Computed values

At the DFT (r2SCAN) level, hexagonal Ga2S3 shows an average on-site force constant of Ga of 183 N/m and an average on-site force constant of S of 154 N/m.
According to DFT (r2SCAN), RbAu(SeO4)2 (space group No. 12) has an average on-site force constant of Rb of 28 N/m, an average on-site force constant of Au of 459 N/m, an average on-site force constant of Se of 879 N/m and an average on-site force constant of O of 267 N/m.
According to DFT (r2SCAN), BaP10 (space group No. 36) has an average on-site force constant of Ba of 39 N/m and an average on-site force constant of P of 188 N/m.
According to DFT (r2SCAN), LaCuMgSe3 (space group No. 11) has an average on-site force constant of La of 105 N/m, an average on-site force constant of Cu of 64 N/m, an average on-site force constant of Mg of 58 N/m and an average on-site force constant of Se of 94 N/m.